Relaxed structures from a DFT study of a single Ag adatom at an A step (with a square microfacet) of Hf(0001)

They can include metastable forms and reference structures, such as a clean host or a free molecule. Learned potentials proposed many of the starting structures, and made any amorphous part.

A clean slab (Hf108), relaxed in r2SCAN+rVV10 with the first 54 atoms held:
108
Lattice="9.5583 0 0 0 22.6387 0 0 0 26.1" pbc="T T F"
Hf 0 10.958 2
Hf 3.186 10.958 2
Hf 6.372 10.958 2
Hf 1.593 0.536 2.204
Hf 4.779 0.536 2.204
Hf 7.965 0.536 2.204
Hf 1.593 13.649 2.613
Hf 4.779 13.649 2.613
Hf 7.965 13.649 2.613
Hf 0 3.226 2.817
Hf 3.186 3.226 2.817
Hf 6.372 3.226 2.817
Hf 0 16.339 3.225
Hf 3.186 16.339 3.225
Hf 6.372 16.339 3.225
Hf 1.593 5.916 3.429
Hf 4.779 5.916 3.429
Hf 7.965 5.916 3.429
Hf 1.593 19.029 3.837
Hf 4.779 19.029 3.837
Hf 7.965 19.029 3.837
Hf 0 8.607 4.042
Hf 3.186 8.607 4.042
Hf 6.372 8.607 4.042
Hf 0 21.72 4.45
Hf 3.186 21.72 4.45
Hf 6.372 21.72 4.45
Hf 1.593 11.297 4.654
Hf 4.779 11.297 4.654
Hf 7.965 11.297 4.654
Hf 1.593 1.771 5.062
Hf 4.779 1.771 5.062
Hf 7.965 1.771 5.062
Hf 0 13.988 5.267
Hf 3.186 13.988 5.267
Hf 6.372 13.988 5.267
Hf 0 4.462 5.675
Hf 3.186 4.462 5.675
Hf 6.372 4.462 5.675
Hf 1.593 16.678 5.879
Hf 4.779 16.678 5.879
Hf 7.965 16.678 5.879
Hf 1.593 7.152 6.287
Hf 4.779 7.152 6.287
Hf 7.965 7.152 6.287
Hf 0 19.368 6.492
Hf 3.186 19.368 6.492
Hf 6.372 19.368 6.492
Hf 0 9.843 6.9
Hf 3.186 9.843 6.9
Hf 6.372 9.843 6.9
Hf 1.593 22.059 7.104
Hf 4.779 22.059 7.104
Hf 7.965 22.059 7.104
Hf 1.593 12.514 7.495
Hf 4.779 12.514 7.495
Hf 7.965 12.514 7.495
Hf 0 2.135 7.726
Hf 3.186 2.135 7.726
Hf 6.372 2.135 7.726
Hf 0 15.171 8.242
Hf 3.186 15.171 8.242
Hf 6.372 15.171 8.242
Hf 1.593 4.766 8.451
Hf 4.779 4.766 8.451
Hf 7.965 4.766 8.451
Hf 1.593 17.849 8.864
Hf 4.779 17.849 8.864
Hf 7.965 17.849 8.864
Hf 0 7.479 9.084
Hf 3.186 7.479 9.084
Hf 6.372 7.479 9.084
Hf 0 20.553 9.449
Hf 3.186 20.553 9.449
Hf 6.372 20.553 9.449
Hf 1.593 10.141 9.576
Hf 4.779 10.141 9.576
Hf 7.965 10.141 9.576
Hf 1.593 0.668 9.971
Hf 4.779 0.668 9.971
Hf 7.965 0.668 9.971
Hf 0 12.837 10.125
Hf 3.186 12.837 10.125
Hf 6.372 12.837 10.125
Hf 0 3.333 10.577
Hf 3.186 3.333 10.577
Hf 6.372 3.333 10.577
Hf 1.593 15.506 10.816
Hf 4.779 15.506 10.816
Hf 7.965 15.506 10.816
Hf 1.593 6.043 11.191
Hf 4.779 6.043 11.191
Hf 7.965 6.043 11.191
Hf 0 18.24 11.367
Hf 3.186 18.24 11.367
Hf 6.372 18.24 11.367
Hf 0 8.881 11.773
Hf 3.186 8.881 11.773
Hf 6.372 8.881 11.773
Hf 1.593 21.017 11.969
Hf 4.779 21.017 11.969
Hf 7.965 21.017 11.969
Hf 1.593 11.474 12.273
Hf 4.779 11.474 12.273
Hf 7.965 11.474 12.273
Hf 0 0.901 12.464
Hf 3.186 0.901 12.464
Hf 6.372 0.901 12.464

A clean slab (Hf108), relaxed in PBEsol with the first 54 atoms held:
108
Lattice="9.4788 0 0 0 22.4504 0 0 0 25.8829" pbc="T T F"
Hf 0 10.867 1.983
Hf 3.159 10.867 1.983
Hf 6.319 10.867 1.983
Hf 1.58 0.531 2.186
Hf 4.739 0.531 2.186
Hf 7.899 0.531 2.186
Hf 1.58 13.535 2.591
Hf 4.739 13.535 2.591
Hf 7.899 13.535 2.591
Hf 0 3.199 2.793
Hf 3.159 3.199 2.793
Hf 6.319 3.199 2.793
Hf 0 16.203 3.198
Hf 3.159 16.203 3.198
Hf 6.319 16.203 3.198
Hf 1.58 5.867 3.401
Hf 4.739 5.867 3.401
Hf 7.899 5.867 3.401
Hf 1.58 18.871 3.806
Hf 4.739 18.871 3.806
Hf 7.899 18.871 3.806
Hf 0 8.535 4.008
Hf 3.159 8.535 4.008
Hf 6.319 8.535 4.008
Hf 0 21.539 4.413
Hf 3.159 21.539 4.413
Hf 6.319 21.539 4.413
Hf 1.58 11.203 4.615
Hf 4.739 11.203 4.615
Hf 7.899 11.203 4.615
Hf 1.58 1.757 5.02
Hf 4.739 1.757 5.02
Hf 7.899 1.757 5.02
Hf 0 13.871 5.223
Hf 3.159 13.871 5.223
Hf 6.319 13.871 5.223
Hf 0 4.425 5.628
Hf 3.159 4.425 5.628
Hf 6.319 4.425 5.628
Hf 1.58 16.539 5.83
Hf 4.739 16.539 5.83
Hf 7.899 16.539 5.83
Hf 1.58 7.093 6.235
Hf 4.739 7.093 6.235
Hf 7.899 7.093 6.235
Hf 0 19.207 6.438
Hf 3.159 19.207 6.438
Hf 6.319 19.207 6.438
Hf 0 9.761 6.842
Hf 3.159 9.761 6.842
Hf 6.319 9.761 6.842
Hf 1.58 21.875 7.045
Hf 4.739 21.875 7.045
Hf 7.899 21.875 7.045
Hf 1.58 12.407 7.439
Hf 4.739 12.407 7.439
Hf 7.899 12.407 7.439
Hf 0 2.12 7.663
Hf 3.159 2.12 7.663
Hf 6.319 2.12 7.663
Hf 0 15.036 8.179
Hf 3.159 15.036 8.179
Hf 6.319 15.036 8.179
Hf 1.58 4.716 8.38
Hf 4.739 4.716 8.38
Hf 7.899 4.716 8.38
Hf 1.58 17.693 8.775
Hf 4.739 17.693 8.775
Hf 7.899 17.693 8.775
Hf 0 7.403 8.99
Hf 3.159 7.403 8.99
Hf 6.319 7.403 8.99
Hf 0 20.362 9.35
Hf 3.159 20.362 9.35
Hf 6.319 20.362 9.35
Hf 1.58 10.048 9.501
Hf 4.739 10.048 9.501
Hf 7.899 10.048 9.501
Hf 1.58 0.656 9.9
Hf 4.739 0.656 9.9
Hf 7.899 0.656 9.9
Hf 0 12.723 10.068
Hf 3.159 12.723 10.068
Hf 6.319 12.723 10.068
Hf 0 3.301 10.502
Hf 3.159 3.301 10.502
Hf 6.319 3.301 10.502
Hf 1.58 15.393 10.727
Hf 4.739 15.393 10.727
Hf 7.899 15.393 10.727
Hf 1.58 5.991 11.089
Hf 4.739 5.991 11.089
Hf 7.899 5.991 11.089
Hf 0 18.07 11.259
Hf 3.159 18.07 11.259
Hf 6.319 18.07 11.259
Hf 0 8.786 11.666
Hf 3.159 8.786 11.666
Hf 6.319 8.786 11.666
Hf 1.58 20.814 11.839
Hf 4.739 20.814 11.839
Hf 7.899 20.814 11.839
Hf 1.58 11.341 12.172
Hf 4.739 11.341 12.172
Hf 7.899 11.341 12.172
Hf 0 0.868 12.363
Hf 3.159 0.868 12.363
Hf 6.319 0.868 12.363

A clean slab (Hf108, net moment 0.8 μB), relaxed in RPBE with the first 54 atoms held:
108
Lattice="9.7014 0 0 0 22.9776 0 0 0 26.4907" pbc="T T F"
Hf 0 11.122 2.03
Hf 3.234 11.122 2.03
Hf 6.468 11.122 2.03
Hf 1.617 0.544 2.237
Hf 4.851 0.544 2.237
Hf 8.084 0.544 2.237
Hf 1.617 13.853 2.652
Hf 4.851 13.853 2.652
Hf 8.084 13.853 2.652
Hf 0 3.274 2.859
Hf 3.234 3.274 2.859
Hf 6.468 3.274 2.859
Hf 0 16.584 3.273
Hf 3.234 16.584 3.273
Hf 6.468 16.584 3.273
Hf 1.617 6.005 3.48
Hf 4.851 6.005 3.48
Hf 8.084 6.005 3.48
Hf 1.617 19.314 3.895
Hf 4.851 19.314 3.895
Hf 8.084 19.314 3.895
Hf 0 8.736 4.102
Hf 3.234 8.736 4.102
Hf 6.468 8.736 4.102
Hf 0 22.045 4.516
Hf 3.234 22.045 4.516
Hf 6.468 22.045 4.516
Hf 1.617 11.466 4.724
Hf 4.851 11.466 4.724
Hf 8.084 11.466 4.724
Hf 1.617 1.798 5.138
Hf 4.851 1.798 5.138
Hf 8.084 1.798 5.138
Hf 0 14.197 5.345
Hf 3.234 14.197 5.345
Hf 6.468 14.197 5.345
Hf 0 4.529 5.76
Hf 3.234 4.529 5.76
Hf 6.468 4.529 5.76
Hf 1.617 16.928 5.967
Hf 4.851 16.928 5.967
Hf 8.084 16.928 5.967
Hf 1.617 7.259 6.381
Hf 4.851 7.259 6.381
Hf 8.084 7.259 6.381
Hf 0 19.658 6.589
Hf 3.234 19.658 6.589
Hf 6.468 19.658 6.589
Hf 0 9.99 7.003
Hf 3.234 9.99 7.003
Hf 6.468 9.99 7.003
Hf 1.617 22.389 7.21
Hf 4.851 22.389 7.21
Hf 8.084 22.389 7.21
Hf 1.617 12.703 7.617
Hf 4.851 12.703 7.617
Hf 8.084 12.703 7.617
Hf 0 2.166 7.845
Hf 3.234 2.166 7.845
Hf 6.468 2.166 7.845
Hf 0 15.394 8.379
Hf 3.234 15.394 8.379
Hf 6.468 15.394 8.379
Hf 1.617 4.827 8.582
Hf 4.851 4.827 8.582
Hf 8.084 4.827 8.582
Hf 1.617 18.119 8.987
Hf 4.851 18.119 8.987
Hf 8.084 18.119 8.987
Hf 0 7.581 9.216
Hf 3.234 7.581 9.216
Hf 6.468 7.581 9.216
Hf 0 20.849 9.579
Hf 3.234 20.849 9.579
Hf 6.468 20.849 9.579
Hf 1.617 10.287 9.727
Hf 4.851 10.287 9.727
Hf 8.084 10.287 9.727
Hf 1.617 0.673 10.141
Hf 4.851 0.673 10.141
Hf 8.084 0.673 10.141
Hf 0 13.024 10.303
Hf 3.234 13.024 10.303
Hf 6.468 13.024 10.303
Hf 0 3.38 10.739
Hf 3.234 3.38 10.739
Hf 6.468 3.38 10.739
Hf 1.617 15.771 10.969
Hf 4.851 15.771 10.969
Hf 8.084 15.771 10.969
Hf 1.617 6.123 11.345
Hf 4.851 6.123 11.345
Hf 8.084 6.123 11.345
Hf 0 18.502 11.52
Hf 3.234 18.502 11.52
Hf 6.468 18.502 11.52
Hf 0 9.001 11.938
Hf 3.234 9.001 11.938
Hf 6.468 9.001 11.938
Hf 1.617 21.315 12.121
Hf 4.851 21.315 12.121
Hf 8.084 21.315 12.121
Hf 1.617 11.598 12.456
Hf 4.851 11.598 12.456
Hf 8.084 11.598 12.456
Hf 0 0.887 12.654
Hf 3.234 0.887 12.654
Hf 6.468 0.887 12.654

A clean slab (Hf108, net moment 3.1 μB), relaxed in RPBE with the first 54 atoms held:
108
Lattice="9.7014 0 0 0 22.9776 0 0 0 26.4907" pbc="T T F"
Hf 0 11.122 2.03
Hf 3.234 11.122 2.03
Hf 6.468 11.122 2.03
Hf 1.617 0.544 2.237
Hf 4.851 0.544 2.237
Hf 8.084 0.544 2.237
Hf 1.617 13.853 2.652
Hf 4.851 13.853 2.652
Hf 8.084 13.853 2.652
Hf 0 3.274 2.859
Hf 3.234 3.274 2.859
Hf 6.468 3.274 2.859
Hf 0 16.584 3.273
Hf 3.234 16.584 3.273
Hf 6.468 16.584 3.273
Hf 1.617 6.005 3.48
Hf 4.851 6.005 3.48
Hf 8.084 6.005 3.48
Hf 1.617 19.314 3.895
Hf 4.851 19.314 3.895
Hf 8.084 19.314 3.895
Hf 0 8.736 4.102
Hf 3.234 8.736 4.102
Hf 6.468 8.736 4.102
Hf 0 22.045 4.516
Hf 3.234 22.045 4.516
Hf 6.468 22.045 4.516
Hf 1.617 11.466 4.724
Hf 4.851 11.466 4.724
Hf 8.084 11.466 4.724
Hf 1.617 1.798 5.138
Hf 4.851 1.798 5.138
Hf 8.084 1.798 5.138
Hf 0 14.197 5.345
Hf 3.234 14.197 5.345
Hf 6.468 14.197 5.345
Hf 0 4.529 5.76
Hf 3.234 4.529 5.76
Hf 6.468 4.529 5.76
Hf 1.617 16.928 5.967
Hf 4.851 16.928 5.967
Hf 8.084 16.928 5.967
Hf 1.617 7.259 6.381
Hf 4.851 7.259 6.381
Hf 8.084 7.259 6.381
Hf 0 19.658 6.589
Hf 3.234 19.658 6.589
Hf 6.468 19.658 6.589
Hf 0 9.99 7.003
Hf 3.234 9.99 7.003
Hf 6.468 9.99 7.003
Hf 1.617 22.389 7.21
Hf 4.851 22.389 7.21
Hf 8.084 22.389 7.21
Hf 1.617 12.703 7.617
Hf 4.851 12.703 7.617
Hf 8.084 12.703 7.617
Hf 0 2.166 7.845
Hf 3.234 2.166 7.845
Hf 6.468 2.166 7.845
Hf 0 15.394 8.379
Hf 3.234 15.394 8.379
Hf 6.468 15.394 8.379
Hf 1.617 4.827 8.582
Hf 4.851 4.827 8.582
Hf 8.084 4.827 8.582
Hf 1.617 18.119 8.987
Hf 4.851 18.119 8.987
Hf 8.084 18.119 8.987
Hf 0 7.581 9.216
Hf 3.234 7.581 9.216
Hf 6.468 7.581 9.216
Hf 0 20.849 9.579
Hf 3.234 20.849 9.579
Hf 6.468 20.849 9.579
Hf 1.617 10.287 9.727
Hf 4.851 10.287 9.727
Hf 8.084 10.287 9.727
Hf 1.617 0.673 10.141
Hf 4.851 0.673 10.141
Hf 8.084 0.673 10.141
Hf 0 13.024 10.303
Hf 3.234 13.024 10.303
Hf 6.468 13.024 10.303
Hf 0 3.38 10.739
Hf 3.234 3.38 10.739
Hf 6.468 3.38 10.739
Hf 1.617 15.771 10.969
Hf 4.851 15.771 10.969
Hf 8.084 15.771 10.969
Hf 1.617 6.123 11.345
Hf 4.851 6.123 11.345
Hf 8.084 6.123 11.345
Hf 0 18.502 11.52
Hf 3.234 18.502 11.52
Hf 6.468 18.502 11.52
Hf 0 9.001 11.938
Hf 3.234 9.001 11.938
Hf 6.468 9.001 11.938
Hf 1.617 21.315 12.121
Hf 4.851 21.315 12.121
Hf 8.084 21.315 12.121
Hf 1.617 11.598 12.456
Hf 4.851 11.598 12.456
Hf 8.084 11.598 12.456
Hf 0 0.887 12.654
Hf 3.234 0.887 12.654
Hf 6.468 0.887 12.654
